formula; symmetry; system; method; remark; result
Zr5NbCN5; No. 123; neutral Nb-on-Zr antisite defect (NbZr) (next to 1 C and 5 N), pure-element reservoirs, 48-atom supercell; HSE; doubtful: it includes the strain energy of another functional's geometry; formation energy E_f 1.60 eV
Fe7PtNi6 intermetallic; No. 123; Mn replacing Fe (MnFe) (site 1 of 4), 7.14% Mn doping; r²SCAN; -; "density of states within about 0.4 eV of the Fermi energy 0.642 states/eV per atom; spin polarization around the Fermi energy -55.40 %; net spin magnetic moment per cell 49.04 μ_B; largest atomic spin magnetic moment 3.463 μ_B"
WRh intermetallic; No. 123; (101) face, thickness t = 4.5 Å; GGA-PBEsol; -; work function Φ 4.97 eV
Mg5Zn; R32; (10-10) surface, 6.2 Å film; HISS; doubtful: it includes the strain energy of another functional's geometry; surface energy 0.77 J m-2